Calculated properties

Task: estimate the r2SCAN+rVV10 with HSE06 band edges result for R-3m Bi(0001) on I4/mcm TlSe(100) (remark: this method failed a lab check: a barrier's change between two metals on one substrate).
Answer: n-type barrier height -0.01 eV and p-type barrier height 0.53 eV

Task: estimate the r2SCAN+rVV10 with HSE06 band edges result for R32 Ni3Se2(10-11) on F-43m GaSb(110) (remark: this method failed a lab check: a barrier's change between two metals on one substrate).
Answer: n-type barrier height 0.50 eV and p-type barrier height 0.12 eV

Task: estimate the r2SCAN with HSE06 band edges result for the cadmium selenide (0001)/iron interface (remark: this method failed a lab check: a barrier's change between two contacts on one III–V crystal; this method failed a lab check: a barrier's change between two nitrides or other such compounds on Si or Ge).
Answer: n-type barrier height -0.19 eV and p-type barrier height 1.60 eV

Task: estimate the r2SCAN with HSE06 band edges result for the gallium antimonide (001)/TiNi₂Ga interface (remark: this method failed its lab check).
Answer: n-type barrier height 0.38 eV and p-type barrier height 0.16 eV

Q: What does r2SCAN+rVV10 with HSE06 band edges give for P63/mcm Mn5Ge3(10-10) on P21/c La2SiO5(10-1) (remark: this method failed a lab check: a barrier's change between two metals on one substrate)?
A: The n-type barrier height is 2.47 eV and the p-type barrier height is 3.77 eV.

Task: estimate the r2SCAN+rVV10 with HSE06 band edges result for zirconium (0001)/matlockite-type lanthanum oxychloride (001).
Answer: n-type barrier height 0.96 eV

Task: estimate the r2SCAN with HSE06 band edges result for the Ga₂AsP (001)/nickel monoboride interface (remark: this method failed its lab check).
Answer: n-type barrier height 0.86 eV and p-type barrier height 0.94 eV

Task: estimate the r2SCAN+rVV10 with HSE06 band edges result for the cubic LaRu₂ (110)/orthorhombic HfGeTe₄ (010) contact (remark: this method failed a lab check: a barrier's change between two metals on one substrate).
Answer: n-type barrier height 0.19 eV and p-type barrier height 0.46 eV

Q: What does r2SCAN+rVV10 with HSE06 band edges give for the orthorhombic Fe₃Al₂Si₄ (010)/tetragonal barium titanate (110) contact (remark: this method failed a lab check: a barrier's change between two metals on one substrate)?
A: The n-type barrier height is 0.03 eV and the p-type barrier height is 3.26 eV.

Task: estimate the r2SCAN+rVV10 with HSE06 band edges result for titanium trisulfide monolayer/palladium (100) (remark: this method failed a lab check: a barrier's change between two contacts, against spectra).
Answer: n-type barrier height 0.301 eV and p-type barrier height 0.815 eV

Q: What does r2SCAN+rVV10 with HSE06 band edges give for P4/mmm MnPt(110) on P21/m Y2S3(10-1) (remark: this method failed a lab check: a barrier's change between two metals on one substrate)?
A: The n-type barrier height is 0.71 eV and the p-type barrier height is 1.63 eV.

Q: What does r2SCAN with HSE06 band edges give for the germanium (001)/TiFe interface (remark: this method failed its lab check)?
A: The n-type barrier height is 0.38 eV and the p-type barrier height is 0.27 eV.

Task: estimate the r2SCAN with hybrid band edges result for amorphous Si0.9Mg0.1O1.9 on GaSb (remark: a learned potential made the glass; this method failed its lab check).
Answer: conduction-band offset ΔEc (Si₀.₉Mg₀.₁O₁.₉ relative to GaSb) 3.523 eV and valence-band offset ΔEv (barrier for holes) 4.829 eV

Task: estimate the r2SCAN+rVV10 with HSE06 band edges result for the body-centered cubic lithium (110)/cubic chromium nitride (100) contact (remark: this method failed a lab check: a barrier's change between two metals on one substrate).
Answer: n-type barrier height 0.63 eV and p-type barrier height 0.99 eV

Q: What does r2SCAN give for substitutional O on the As site at the As-terminated Al(001)/GaAs(001) interface (1.56·10¹⁴ at./cm²) (remark: a nearly equal site gives another shift; an idealized interface; this method failed its lab check on Si and Ge)?
A: The ΦBn is 0.22 eV and the p-type SBH is 0.74 eV.

Task: estimate the r2SCAN with HSE06 band edges result for the indium phosphide (110)/indium interface (remark: this method failed a lab check: a barrier's change between two contacts on one III–V crystal; this method failed a lab check: a barrier's change between two nitrides or other such compounds on Si or Ge).
Answer: n-type barrier height 0.45 eV and p-type barrier height 0.88 eV
In the lab, In on InP shows a Schottky barrier for electrons of 0.35 eV (single crystal, (110) face, n-type, clean UHV-cleaved surface, I-V).

Q: What does r2SCAN+rVV10 with HSE06 band edges give for P4/mmm NbIr(101) on R-3c Al2O3(0001) (remark: this method failed a lab check: a barrier's change between two metals on one substrate)?
A: The n-type barrier height is 4.27 eV and the p-type barrier height is 3.92 eV.

Q: What does r2SCAN+rVV10 with HSE06 band edges give for h-BN monolayer/graphite?
A: The n-type barrier height is 3.444 eV and the p-type barrier height is 2.177 eV.

Q: What does r2SCAN with hybrid band edges give for amorphous Hf0.7Ta0.3O1.31N0.56 on monolayer MoS2 (remark: a learned potential made the glass; this method failed its lab check)?
A: The conduction-band offset ΔEc (Hf₀.₇Ta₀.₃O₁.₃₁N₀.₅₆ relative to MoS₂) is 1.289 eV and the valence-band offset ΔEv (barrier for holes) is 0.604 eV.

Q: What does r2SCAN+rVV10 with HSE06 band edges give for the tetragonal BaNb₄O₆ (001)/tetragonal magnesium fluoride (100) contact (remark: this method failed a lab check: a barrier's change between two metals on one substrate)?
A: The n-type barrier height is 2.11 eV and the p-type barrier height is 7.52 eV.

Q: What does r2SCAN with HSE06 band edges give for the silicon (110)/TaRh₃ interface (remark: this method failed its lab check)?
A: The n-type barrier height is 0.59 eV and the p-type barrier height is 0.53 eV.

Q: What does r2SCAN with HSE06 band edges give for the 3C-SiC (110)/ScRu interface (remark: this method failed its lab check)?
A: The n-type barrier height is 0.61 eV and the p-type barrier height is 1.61 eV.

Task: estimate the r2SCAN+rVV10 with HSE06 band edges result for Im-3m Nb(110) on I-42m Cu2ZnSiTe4(001) (remark: this method failed a lab check: a barrier's change between two metals on one substrate).
Answer: n-type barrier height 0.56 eV and p-type barrier height 0.31 eV

Q: What does r2SCAN give for Mo substituting for Ni at the NiSi₀.₅Ge₀.₅(10-1)/Si₀.₅Ge₀.₅(111) interface (1.88·10¹⁴ at./cm²) (remark: an idealized interface; this method failed its lab check)?
A: The ΦBn is 0.52 eV and the p-type SBH is 0.08 eV.

Task: estimate the r2SCAN with HSE06 band edges result for the silicon (001)/zirconium disilicide interface, with interfacial Sb (remark: this method failed its lab check).
Answer: n-type barrier height 0.23 eV and p-type barrier height 0.89 eV

Q: What does r2SCAN+rVV10 with HSE06 band edges give for I4/mcm Hf2Si(001) on Pn-3m SiC2N4(100) (remark: this method failed a lab check: a barrier's change between two metals on one substrate)?
A: The n-type barrier height is 2.57 eV and the p-type barrier height is 3.00 eV.

Task: estimate the r2SCAN+rVV10 with HSE06 band edges result for Fm-3m Pt(110) on C2/m In2Ge2O7(110) (remark: this method failed a lab check: a barrier's change between two metals on one substrate).
Answer: n-type barrier height 0.59 eV and p-type barrier height 3.29 eV

Task: estimate the r2SCAN+rVV10 with HSE06 band edges result for the cubic LaRu₂ (111)/rhombohedral molybdenum disulfide (0001) contact (remark: this method failed a lab check: a barrier's change between two metals on one substrate).
Answer: n-type barrier height 0.38 eV and p-type barrier height 1.03 eV

Task: estimate the r2SCAN+rVV10 with HSE06 band edges result for the hexagonal titanium (10-10)/trigonal tin disulfide (0001) contact (remark: this method failed a lab check: a barrier's change between two metals on one substrate).
Answer: n-type barrier height 0.96 eV and p-type barrier height 1.32 eV

Q: What does r2SCAN+rVV10 with HSE06 band edges give for the orthorhombic Y₄C₅ (010)/tetragonal barium molybdate (101) contact (remark: this method failed a lab check: a barrier's change between two metals on one substrate)?
A: The n-type barrier height is 0.35 eV and the p-type barrier height is 5.17 eV.

Task: estimate the r2SCAN+rVV10 with HSE06 band edges result for iridium (111)/rock salt-type sodium fluoride (110).
Answer: n-type barrier height 4.32 eV

Task: estimate the r2SCAN+rVV10 with HSE06 band edges result for aluminum (001)/Hf-terminated orthorhombic perovskite-type strontium hafnate (101).
Answer: n-type barrier height 1.69 eV